DFT results

Q: What does PBEsol give for HfZrV2N4 [Cmmm] (on the lattice of HfZrTi2N4)?
A: The DOS near E_F (about ±0.2 eV) is 0.752 states/eV per atom, the spin polarization near the Fermi level is 43.67 % and the largest atomic spin magnetic moment is 0.928 μB.